Relaxed structures from a DFT study of SiH2CH3 adsorbed on Ru/Si-terminated CsCl-type RuSi(110) precovered with 8.2 CH3 per nm²

They can include metastable forms and reference structures, such as a clean host or a free molecule. Learned potentials proposed many of the starting structures, and made any amorphous part.

A slab (C9H29Ru32Si33), relaxed in rev-vdW-DF2 with the first 32 atoms held:
103
Lattice="10.1525 0 0 -3.3842 9.5719 0 0 0 22.5" pbc="T T F"
Ru 0.846 1.196 6
Si 3.384 1.196 6
Ru 5.922 1.196 6
Si 8.46 1.196 6
Si 0 3.59 6
Ru 2.538 3.59 6
Si 5.076 3.59 6
Ru 7.614 3.59 6
Ru -0.846 5.982 6
Si 1.692 5.982 6
Ru 4.23 5.982 6
Si 6.768 5.982 6
Si -1.692 8.375 6
Ru 0.846 8.375 6
Si 3.384 8.375 6
Ru 5.922 8.375 6
Si 0 0 8.072
Ru 2.538 0 8.072
Si 5.076 0 8.072
Ru 7.614 0 8.072
Ru -0.846 2.393 8.072
Si 1.692 2.393 8.072
Ru 4.23 2.393 8.072
Si 6.768 2.393 8.072
Si -1.692 4.786 8.072
Ru 0.846 4.786 8.072
Si 3.384 4.786 8.072
Ru 5.922 4.786 8.072
Ru -2.538 7.179 8.072
Si 0 7.179 8.072
Ru 2.538 7.179 8.072
Si 5.076 7.179 8.072
Ru 5.908 1.148 10.008
Ru 7.622 3.578 9.974
Ru -0.836 5.986 10.024
Ru 0.835 8.397 10.028
Ru 0.792 1.095 10.141
Ru 2.467 3.573 10.078
Si 5.142 3.57 10.133
Si 3.389 1.191 10.168
Si 8.405 1.217 10.174
Si -0.089 3.6 10.243
Ru 4.157 5.938 10.225
Si 6.894 5.941 10.24
Si 1.587 5.965 10.212
Si 3.358 8.336 10.162
Ru 5.903 8.262 10.171
Si -1.648 8.328 10.272
Ru 4.331 2.442 12.033
Ru 7.453 0.03 12.123
Si 5.017 0.109 12.11
Si 1.692 2.38 12.074
Ru 9.108 2.395 12.138
Ru 6.143 4.6 12.102
Ru 2.588 0.086 12.236
Si 3.22 4.907 12.235
Si 5.42 6.935 12.203
Ru 2.204 7.243 12.213
Ru 0.795 4.666 12.254
Ru -2.385 7.15 12.302
Si 0.014 0.061 12.444
Si 6.69 2.214 12.962
Si -1.671 4.764 13.096
Si -0.046 7.073 13.227
Si 3.95 7.778 13.745
C 4.229 4.328 13.788
H 2.34 6.989 13.838
H 4.108 9.489 13.812
H 5.319 4.631 13.922
H 4.174 3.23 14.027
C -0.273 1.019 14.135
H 9.363 2.035 14.055
C 1.265 4.129 14.349
C 2.835 0.452 14.381
C 7.189 7.306 14.422
H 1.936 3.271 14.499
H 3.84 0.191 14.728
H 0.651 1.236 14.677
H 2.67 1.499 14.663
H 3.753 4.792 14.669
H 6.37 6.619 14.668
H 6.875 8.317 14.697
H 9.177 0.469 14.773
H 1.754 4.998 14.805
C 6.402 2.026 14.865
H 0.35 3.909 14.9
H -1.276 9.393 14.906
H 5.672 1.215 15.012
C 8.291 4.554 15.005
H -2.124 7.04 15.06
C 0.26 7.211 15.131
H 8.545 3.533 15.319
H 7.249 4.735 15.301
H 1.073 7.932 15.287
H 7.329 1.737 15.383
H 6.011 2.926 15.359
H 0.6 6.25 15.534
H -1.233 5.24 15.584
C 4.032 7.676 15.632
H -0.581 7.554 15.745
H 3.952 6.636 15.985
H 4.973 8.095 16.014
H 3.193 8.246 16.063

A slab (C9H29Ru32Si33), relaxed in rev-vdW-DF2 with the first 32 atoms held:
103
Lattice="10.1525 0 0 -3.3842 9.5719 0 0 0 22.5" pbc="T T F"
Ru 0.846 1.196 6
Si 3.384 1.196 6
Ru 5.922 1.196 6
Si 8.46 1.196 6
Si 0 3.59 6
Ru 2.538 3.59 6
Si 5.076 3.59 6
Ru 7.614 3.59 6
Ru -0.846 5.982 6
Si 1.692 5.982 6
Ru 4.23 5.982 6
Si 6.768 5.982 6
Si -1.692 8.375 6
Ru 0.846 8.375 6
Si 3.384 8.375 6
Ru 5.922 8.375 6
Si 0 0 8.072
Ru 2.538 0 8.072
Si 5.076 0 8.072
Ru 7.614 0 8.072
Ru -0.846 2.393 8.072
Si 1.692 2.393 8.072
Ru 4.23 2.393 8.072
Si 6.768 2.393 8.072
Si -1.692 4.786 8.072
Ru 0.846 4.786 8.072
Si 3.384 4.786 8.072
Ru 5.922 4.786 8.072
Ru -2.538 7.179 8.072
Si 0 7.179 8.072
Ru 2.538 7.179 8.072
Si 5.076 7.179 8.072
Ru 5.947 1.199 9.941
Ru 0.852 8.351 9.941
Ru 7.657 3.61 10.036
Ru -0.851 5.936 10.036
Si 6.813 5.95 10.138
Ru 0.878 1.173 10.239
Si 3.438 1.158 10.191
Si 8.389 1.265 10.198
Si 5.129 3.534 10.165
Si -0.01 3.597 10.212
Ru 2.571 3.57 10.238
Si 1.604 6.028 10.198
Ru 4.123 6.046 10.212
Si -1.624 8.343 10.165
Si 3.307 8.43 10.217
Ru 5.829 8.457 10.212
Ru 4.569 2.149 12.065
Ru 5.981 4.662 12.08
Si 5.35 6.986 12.123
Ru -2.402 7.163 12.08
Ru -0.502 9.331 12.064
Ru 7.282 0.285 12.23
Ru 9.231 2.423 12.235
Si 1.547 2.497 12.245
Ru 0.792 4.848 12.235
Si 8.42 4.813 12.203
Ru 2.157 7.397 12.23
Si 9.847 0.091 12.264
Si 3.196 5.044 12.264
Si 6.864 2.587 13.126
Si -0.151 7.024 13.127
Si 5.017 0.043 13.166
C 2.545 1.794 13.709
Si 3.98 7.954 13.684
H 2.579 0.673 13.835
H 3.617 2.132 13.832
H 7.584 0.192 13.862
C 4.162 4.768 13.906
H 5.301 4.758 13.935
H 2.351 7.142 13.862
H -2.722 7.772 13.935
C -3.106 8.845 13.906
C -0.674 2.182 14.407
H 3.862 3.85 14.416
C 1.098 4.697 14.408
H -2.338 9.431 14.414
H 3.928 5.603 14.577
H 6.182 8.791 14.579
H 0.357 1.988 14.705
H 2.111 2.107 14.677
H 1.622 3.787 14.707
H 8.873 1.348 14.78
H 1.686 5.544 14.783
H -0.991 3.095 14.918
H 0.132 4.694 14.918
C 6.66 2.892 15.018
C -0.506 7.12 15.019
C 4.948 0.093 15.088
H 5.597 2.904 15.295
H 7.084 3.879 15.266
H -1.296 6.392 15.269
H -0.87 8.118 15.293
H 5.864 0.533 15.499
H 4.103 0.687 15.468
H 1.458 8.655 15.501
H 7.164 2.149 15.649
C 4.26 7.757 15.567
H 0.362 6.893 15.65
H 5.144 7.133 15.77
H 3.391 7.285 16.049
H 4.415 8.735 16.048

A slab (C9H29Ru32Si33), relaxed in rev-vdW-DF2 with the first 32 atoms held:
103
Lattice="10.1525 0 0 -3.3842 9.5719 0 0 0 22.5" pbc="T T F"
Ru 0.846 1.196 6
Si 3.384 1.196 6
Ru 5.922 1.196 6
Si 8.46 1.196 6
Si 0 3.59 6
Ru 2.538 3.59 6
Si 5.076 3.59 6
Ru 7.614 3.59 6
Ru -0.846 5.982 6
Si 1.692 5.982 6
Ru 4.23 5.982 6
Si 6.768 5.982 6
Si -1.692 8.375 6
Ru 0.846 8.375 6
Si 3.384 8.375 6
Ru 5.922 8.375 6
Si 0 0 8.072
Ru 2.538 0 8.072
Si 5.076 0 8.072
Ru 7.614 0 8.072
Ru -0.846 2.393 8.072
Si 1.692 2.393 8.072
Ru 4.23 2.393 8.072
Si 6.768 2.393 8.072
Si -1.692 4.786 8.072
Ru 0.846 4.786 8.072
Si 3.384 4.786 8.072
Ru 5.922 4.786 8.072
Ru -2.538 7.179 8.072
Si 0 7.179 8.072
Ru 2.538 7.179 8.072
Si 5.076 7.179 8.072
Ru 5.937 1.187 9.987
Ru 7.677 3.59 10.028
Ru 0.828 8.387 10.014
Ru 0.842 1.167 10.082
Si 5.113 3.524 10.141
Ru 2.537 3.614 10.106
Ru -0.841 5.954 10.051
Si 8.395 1.214 10.22
Si -0.003 3.585 10.2
Si 1.617 6.048 10.223
Ru 4.144 6.038 10.204
Si 6.84 5.959 10.158
Ru 5.891 8.352 10.169
Si 3.444 1.157 10.255
Si -1.605 8.362 10.258
Si 3.317 8.418 10.258
Ru 6.026 4.633 12.029
Si 1.737 2.403 12.116
Ru 4.352 2.367 12.108
Si 6.732 9.543 12.145
Ru 7.381 0.187 12.241
Ru -0.818 2.323 12.211
Si 8.466 4.712 12.169
Ru 0.844 4.772 12.207
Si 3.222 5.022 12.214
Si 5.378 6.988 12.179
Ru -2.42 7.088 12.221
Ru 2.478 0.063 12.287
Ru 2.2 7.376 12.278
Si 6.891 2.48 13.041
Si 4.917 0.162 13.109
Si -0.074 7.174 13.214
C 4.213 4.394 13.73
Si 4.001 7.891 13.765
H 7.695 0.048 13.891
H 4.106 3.284 13.946
H 5.312 4.655 13.868
H 2.397 7.09 13.901
C 1.312 4.42 14.317
C 2.106 0.391 14.422
C -0.616 2.131 14.373
C 7.264 6.829 14.361
H 1.895 3.515 14.539
H 6.223 6.547 14.546
H 0.438 2.067 14.633
H 3.784 4.851 14.637
H 1.061 0.174 14.665
H 2.331 1.421 14.727
H 1.842 5.279 14.737
H 9.028 1.235 14.751
H 0.353 4.315 14.824
H 7.879 6.035 14.794
C 6.74 2.884 14.926
H -1.029 3.009 14.871
H -2.688 7.769 14.887
C 5.048 0.296 15.026
H -0.648 9.31 15.016
H 7.202 3.868 15.107
C -0.037 6.962 15.13
H 6.085 0.468 15.329
H 5.696 2.942 15.251
H 4.453 1.142 15.397
H -0.407 5.966 15.399
H 0.989 7.027 15.511
H 1.305 8.971 15.542
H 7.244 2.154 15.57
C 4.247 7.676 15.628
H -0.661 7.676 15.679
H 4.328 6.614 15.901
H 5.173 8.179 15.947
H 3.404 8.11 16.183

A slab (C8H24Ru32Si32), relaxed in rev-vdW-DF2 with the first 32 atoms held:
96
Lattice="10.1525 0 0 -3.3842 9.5719 0 0 0 22.5" pbc="T T F"
Ru 0.846 1.196 6
Si 3.384 1.196 6
Ru 5.922 1.196 6
Si 8.46 1.196 6
Si 0 3.59 6
Ru 2.538 3.59 6
Si 5.076 3.59 6
Ru 7.614 3.59 6
Ru -0.846 5.982 6
Si 1.692 5.982 6
Ru 4.23 5.982 6
Si 6.768 5.982 6
Si -1.692 8.375 6
Ru 0.846 8.375 6
Si 3.384 8.375 6
Ru 5.922 8.375 6
Si 0 0 8.072
Ru 2.538 0 8.072
Si 5.076 0 8.072
Ru 7.614 0 8.072
Ru -0.846 2.393 8.072
Si 1.692 2.393 8.072
Ru 4.23 2.393 8.072
Si 6.768 2.393 8.072
Si -1.692 4.786 8.072
Ru 0.846 4.786 8.072
Si 3.384 4.786 8.072
Ru 5.922 4.786 8.072
Ru -2.538 7.179 8.072
Si 0 7.179 8.072
Ru 2.538 7.179 8.072
Si 5.076 7.179 8.072
Ru 5.927 1.216 9.977
Ru 0.829 8.365 9.979
Ru 0.834 1.233 10.135
Ru 2.507 3.599 10.133
Ru 7.645 3.61 10.065
Ru -0.855 5.947 10.065
Ru 4.221 5.96 10.099
Ru 5.947 8.403 10.103
Si 3.415 1.173 10.154
Si 8.412 1.224 10.185
Si -0.016 3.601 10.247
Si 5.125 3.565 10.195
Si 1.65 6.018 10.185
Si 6.791 5.965 10.194
Si -1.653 8.335 10.197
Si 3.324 8.417 10.165
Si 4.991 7.239 12.027
Ru 7.532 0.066 12.092
Ru 4.353 2.275 12.064
Ru 5.925 4.749 12.135
Ru -2.507 7.185 12.135
Ru 2.451 7.229 12.092
Ru -0.696 9.492 12.066
Ru 9.25 2.35 12.233
Si 8.446 4.795 12.216
Ru 0.867 4.852 12.233
Si 10.125 0.006 12.324
Si 1.599 2.458 12.269
Si 3.37 4.805 12.323
Si 1.764 9.513 12.853
Si 6.745 2.46 12.965
Si -0.072 7.178 12.969
C 2.581 1.759 13.792
H 2.608 0.631 13.947
H 3.654 2.104 13.949
C 4.221 5.041 14.074
H 5.353 5.035 14.122
H 7.184 7.632 14.122
C 6.799 8.696 14.075
C -0.739 2.154 14.403
C 1.112 4.765 14.404
H 3.935 6.019 14.492
H 5.781 8.638 14.494
H 0.289 1.991 14.736
H 2.095 2.1 14.722
H 1.615 3.853 14.735
H 8.812 1.32 14.779
H 3.904 4.239 14.754
H 1.696 5.614 14.776
H -2.705 9.263 14.756
C 2.005 9.347 14.768
C 6.517 2.728 14.872
H 9.057 3.081 14.865
H 0.121 4.79 14.867
C -0.405 7.3 14.876
H 6.385 0.147 15.04
H 1.971 8.286 15.046
H 5.449 2.704 15.13
H 6.906 3.724 15.137
H -1.217 6.603 15.135
H -0.735 8.315 15.136
H 4.642 0.313 15.376
H 7.03 1.998 15.508
H 0.452 7.054 15.514
